Calculated properties

TaRhAl2 [P4/mmm, tetragonal], tungsten-for-tantalum substitution (W_Ta), 1 of 8 replaced
functional: HSE
substitutional energy: 1.0 eV

InGa4Al3Sb8 [Cm], Se substituting for Sb (site 2 of 8), 1 in 24
functional: HSE
remark: doubtful
substitutional energy: -0.1 eV